Simulation summary

Compound, Symmetry, Functional, Remark, Largest spin moment on one atom [μB]
Ba2 N2 Ni1, "Fmmm, no. 69", LDA, -, 0.853
Ba2 Fe1 O6 Ta1, "Fm-3m, no. 225", TASK, not the ground state, 4.251